Computed values

| Formula | Symmetry | Case | Functional | Remark | Result |
|---|---|---|---|---|---|
| amorphous mixed oxide of indium, gallium and zinc in the atomic proportions 1:3:6 | - | O atom (bonded to 1 Ga and 2 Zn; 3.25 Å from the defect) at an O vacancy (charge 0; the missing O was bonded to 1 In and 2 Zn; nearest metals Zn at 1.6 Å, Zn at 1.7 Å, In at 1.9 Å, Zn at 3.0 Å and Zn at 3.0 Å) | r²SCAN | not checked against measurements; a learned potential made the glass; with the core hole its sign may differ | initial-state O 1s binding energy relative to the average for oxygen in the defect-free film -0.17 eV; O 1s BE shift (initial state only, same atom, defective minus pristine) 0.09 eV |
| electron-impact cracking of CH2ClBr gas to CHClBr⁺ + H + 2e⁻ | - | - | CCSD(T)//ωB97X-D3(BJ) | - | thermochemical threshold at 0 K 12.27 eV |
| InSb | - | Zn_i, chemical potentials referenced to the elemental phases | rev-vdW-DF2 with HSE06 band edges | an unsure finite-size correction; a lower state may be missing; not checked against measurements | defect formation energy E^f for a mid-gap Fermi level 1.14 eV; lowest-formation-energy charge state at midgap 2 e |
| reaction SiC* → C* + Si* on Si-terminated MnP-type RhSi(011) (axes b < a < c) | - | - | RPBE//rev-vdW-DF2 | not checked against measurements; the surface itself rearranges | energy change of the surface reaction, each species adsorbed on its own -0.31 eV |
| (105)/[010] STGB in C11b MoSi2 | - | - | PBEsol + Landauer transport | the same calculation in r2SCAN missed its lab check on pure metals' clean boundaries; sensitive to the cell, as the crystal has few channels | resistance-area product 10.0 fΩ m²; average reflection probability R 60.8 %; ballistic Landauer conductance per unit area 0.06058 ×10¹⁵ S/m² |
| MeNH2 adsorbed on TiN(111), with a full layer of NH in the places of the next N | - | molecular adsorption, coverage 1.08 nm⁻² | r2SCAN+rVV10 | an idealized termination | minimum non-bonding H···H separation, adsorbate to surface 1.98 angstrom; largest change in d(C–H) from the free to the adsorbed molecule 0.011 angstrom; largest change in d(N–H) from the free to the adsorbed molecule 0.004 angstrom; largest change in d(C–N) from the free to the adsorbed molecule -0.001 angstrom |
| splitting of chemisorbed CH2N into adsorbed CH2 and a nitrogen adatom on Si-terminated NbSi2(10-12) | - | - | RPBE//rev-vdW-DF2 | not checked against measurements; the surface itself rearranges | energy change of the surface reaction, each species adsorbed on its own -0.45 eV |
| 4H-SiC | P63mc | F on C's site, 4H polytype, charge +3, on the C site with 4 Si at 1.88 to 1.90 Å, atom: Si with 3 C at 1.82 to 1.83 Å and 1 F at 1.88 Å, 1.9 Å from the defect | r2SCAN ΔSCF | such values missed their lab check; the frozen core may make Si's shifts 10 to 20% too large | Si 2p core-level shift relative to the same site in the perfect crystal 2.26 eV; Si 2p core-level binding energy shift relative to the average over Si sites in the perfect crystal 2.24 eV; initial-state Si 2p binding-energy shift with respect to the corresponding site in the pristine crystal 2.15 eV; screening contribution to the Si 2p binding-energy shift with respect to the corresponding site in the pristine crystal 0.11 eV |
| SrTiO3 perovskite | - | (110) film at +1% biaxial strain, space group Cc, pseudocubic axes a ≤ b, single domain at 0 K and fixed strain | LDA | the same calculation in r2SCAN+rVV10 missed its lab check; seems to include a switch that may be irreversible; the cell is polar, so this may be a frozen ferroelectric's response; r2SCAN+rVV10 missed a lab check of how strain shifts anatase's soft mode; omits the quantum motion that keeps real SrTiO3 non-polar | induced polarization along the film normal at E = 1 MV/cm (softer bias polarity) 28.26 μC/cm2; stored energy density at an out-of-plane field of 1 MV/cm in the softer direction 5.59 J/cm³ |
| a-HfO2 with 6.7 F/nm² | - | reaction F* + RuO4 → RuO4F* (bound by one of its O in the place of that F), simulation cell cross-section 1.19 nm² | optB88-vdW//r2SCAN+rVV10 | not checked against measurements; one patch of a glass that a learned potential made; the slab has a lower form | ΔE_r for forming the adsorbed products from the non-interacting reactants 0.47 eV |
| reaction of adsorbed cyclo[C(CHCH2)CHCHCHCH] with adsorbed O to adsorbed cyclo[C(CHCH)CHCHCHCH] and OH on Ir(111) | - | - | optB88-vdW//rev-vdW-DF2 | the same calculation in rev-vdW-DF2 missed its lab check | E_act vs. separately adsorbed reactants 1.60 eV |
| InGaZnO4 in the amorphous phase | - | Zn atom (bonded to 4 O; 3.76 Å from the defect) at interstitial H (charge -1; as a hydroxyl; nearest metals Zn at 2.3 Å, In at 2.4 Å, Zn at 2.4 Å, Zn at 2.5 Å and Zn at 2.8 Å) | LAK on r2SCAN geometries | such values missed their lab check; a learned potential made the glass; it may ionize in a larger cell; metals trap two of the electrons, and in HSE06 such forms are almost never as stable as charge +1; includes a lasting rearrangement of the glass; the sign means little, as η is near 1 | QCC C_Q for Zn-67 25.6 MHz |
| gaseous Rh(SiH3)(CO)2⁺ | - | doublet, cation of: dicarbonyl(silyl)rhodium | ωB97X-D3(BJ) | - | zero-point vibrational energy 1.133 eV |
| pristine Co(0001) | - | reaction C6H17N2Si* + H2 → SiMe2(NMe2)2 + H* at a full inhibitor layer of bis(dimethylamino)dimethylsilane (bound by SiMe2(NMe2)2 → SiC6H17N2* + ½ H2; 0.7 per nm²), simulation cell cross-section 1.47 nm² | rev-vdW-DF2//r2SCAN+rVV10 | r2SCAN+rVV10 missed its lab check on layers' densities and losses; a higher saddle may lie on the way | transition-state energy relative to the separated reactants 0.34 eV |
| amorphous Si3N4 with 4.3 NH2 and 4.3 NH per nm² | - | reaction N-H* + HfCp(NMe2)3 → N-Hf(C5H5)(NMe2)2* + HNMe2 (HfCp(NMe2)3 = (cyclopentadienyl)tris(dimethylamido)hafnium) at a full inhibitor layer of pivalic acid (bound by tBuCOOH + NH2* → C5H9O2* + NH3; 3.4 per nm²), 1.16 nm² cell | optB88-vdW//r2SCAN+rVV10 | not checked against measurements; from a constrained structure, not a true saddle; its edge-sharing tetrahedra may be unusually reactive; one patch of a glass that a learned potential made; the slab has a lower form | transition-state energy relative to the separated reactants 9.59 eV; activation energy from the adsorbed state 10.58 eV; shift of the transition-state energy by the inhibitor, inhibited less uninhibited surface, each at its best site 10.20 eV |
| F-covered AlN(0001) (3 F per 4 topmost Al) | - | surface F atom (bonded to Al, and to Al of the adsorbate; 0.1 Å below the adsorbate-free surface's top heavy atom; one of 2 alike) beside reacted AlMe2Cl (split into C2H6Al (on Al and F) and Cl (on Al)), adsorption density 1.00 nm⁻² | HSE06 ΔSCF on r2SCAN+rVV10 geometries | its lab check passed, but had no case like this; the slab has an unscreened polarization field; the slab's own field lowers the top's lines by roughly 0.55 eV against the substrate's; other products may be lower | fluorine 1s ionisation energy referred to the adsorbate-free surface's vacuum level after calibration against a single measured line 693.46 eV |
| bare Ru(0001) surface | - | O atom (in C4CrO4; bonded to C, and to Ru of the surface; O-C 1.22 Å, O-surface Ru 2.19 Å) of reacted Cr(CO)6 (split into C4CrO4 (on Ru) and 2 × CO (on Ru)), adsorption density 0.99 nm⁻² | r2SCAN ΔSCF on r2SCAN+rVV10 geometries | not checked against measurements; other products may be lower | O 1s XPS chemical shift referenced to O bonded to C in the free Cr(CO)6 molecule after addition of the adsorbate-free surface's work function -3.99 eV; initial-state contribution to the oxygen 1s chemical shift from oxygen bonded to carbon in Cr(CO)6 vapour, corrected by adding the adsorbate-free substrate's work function -0.95 eV; final-state term of ΔBE(O 1s) vs. O bonded to C in gas-phase Cr(CO)6, after adding the work function Φ of the adsorbate-free surface -3.04 eV |
| amorphous mixed oxide of indium, gallium and zinc in the atomic proportions 3:1:2 | - | O atom (bonded to 3 In at 2.09 to 2.18 Å), sample 5, generated by quenching, no defect introduced | r²SCAN | such values missed their lab check; a learned potential made the glass | NQCC C_Q for ¹⁷O 3.34 MHz; quadrupole asymmetry parameter η 0.47 |
| InP (F-43m) with Si on 1.56% of the In sites (3.1×10²⁰ cm⁻³) | - | periodic array of neutral dopants, at the undoped r2SCAN+rVV10 lattice, no spin-orbit coupling | TASK on r2SCAN geometries | the same calculation in HSE06 missed its lab check; the sampled k-points may miss some valleys | optical band gap widening (undoped host, same electron concentration, jellium background) 0.703 eV; optical effective mass of the undoped host with the same number of electrons added in a jellium background 0.266 m_0; unscreened plasma energy ħω_p of the undoped host at the same electron density in jellium 1.26 eV |
| gas-phase reaction GeMe3(OMe) → GeHMe3 + HCHO | - | - | transition-state theory on ωB97M-V//PBE0-D3(BJ) | not checked against measurements | log10 of the first-order rate coefficient at the high-pressure limit, in s⁻¹, at 200 °C -16.9; log10 of the first-order rate coefficient at the high-pressure limit, in s⁻¹, at 300 °C -11.6; log10 of the first-order rate coefficient at the high-pressure limit, in s⁻¹, at 400 °C -8.0 |
| Li2RhGa | No. 216 | r2SCAN-relaxed structure | LAK + Boltzmann transport with a constant mean free path | not checked against measurements | [ρ(B) − ρ(0)]/ρ(0) (orbital, B ⊥ J, mean of three axes, Bλ = 100 T nm) 0.61 %; [ρ(B) − ρ(0)]/ρ(0) (orbital, B ⊥ J, mean of three axes, Bλ = 1000 T nm) 21 %; longitudinal orbital magnetoresistance Δρ/ρ at Bℓ = 100 T nm, averaged over three axes 0.21 %; longitudinal orbital magnetoresistance Δρ/ρ at Bℓ = 1000 T nm, averaged over three axes 5.3 % |
| gas-phase reaction AlCl2(OiPr) → AlCl(OiPr) + Cl | - | - | ωB97M(2)//PBE0-D3(BJ) | not checked against measurements | ΔH_diss(298 K) of the bond 486.1 kJ/mol |
| 4-monolayer-thick MoS2 film stacked as AbA BaB AbA BaB | - | stacking sequence read from the bottom up, capital letters denote anions | LDA | not checked against measurements | electrostatic potential offset of layer 2 relative to layer 1 (averaged over each layer's atoms, layers labelled from the bottom) 12.9 mV; electrostatic potential offset of layer 3 relative to layer 2 (averaged over each layer's atoms, layers labelled from the bottom) 0.0 mV; electrostatic potential offset of layer 4 relative to layer 3 (averaged over each layer's atoms, layers labelled from the bottom) -12.9 mV |
| amorphous In-Zn-O with In:Zn = 2:1 | - | O atom (bonded to 3 In and 1 Zn; 2.41 Å from the defect) at interstitial H (charge +1; as a hydroxyl; nearest metals In at 2.6 Å, In at 2.6 Å, Zn at 2.7 Å, Zn at 2.8 Å and Zn at 3.0 Å) | r²SCAN | not checked against measurements; a learned potential made the glass; includes a lasting rearrangement of the glass; without the cell's charged background, about 0.2 eV higher per unit of positive charge; with the core hole its sign may differ | initial-state O 1s binding energy relative to the average for oxygen in the defect-free film 0.39 eV; O 1s BE shift (initial state only, same atom, defective minus pristine) 0.29 eV |